First-principles data

Ta2Mo2S3Se5 (P3m1, trigonal), neutral Ta monovacancy (next to 3 S and 3 Se), 36-atom supercell; r²SCAN+rVV10; N(E) within ~0.4 eV of EF 0.278 states/eV per atom
W2MoCo3 (Pmm2), neutral Mo-on-W antisite (next to 9 Co, 1 Mo and 2 W), 36-atom cell; r2SCAN; N(E) within ~0.4 eV of EF 1.102 states/eV per atom
MgMnSn (P4/nmm); r2SCAN; unit-cell parameter a 4.307 angstrom; cell length c 6.858 angstrom
CdS (cadmium sulphide) (P4_2/mnm, tetragonal), (110) slab, film thickness 7.5 Å; HSE06; theoretical E_gap 0.00 eV; vs observed: bulk CdS (greenockite, P63mc): band gap = 2.4 eV
Ba2Mg6Sn3 (P31m, trigonal), Cd substituting for Mg (7-fold site), 1 of 18 replaced; MN15-L; N(E) within ~0.4 eV of EF 0.365 states/eV per atom
Cs2ZrBr5I (I4mm, tetragonal), Ba substituting for Cs, 1 of 8 replaced; HSE06 (remark: doubtful: it includes the strain energy of another functional's geometry); energy of substitution -0.36 eV
VB3 (C2/m, monoclinic), C substituting for B (4-fold site), 1 of 18 replaced; LDA; N(E) within ~0.4 eV of EF 0.165 states/eV per atom
Pb4Cd2O4Br3Cl (P1); LDA; me* 0.42 m_0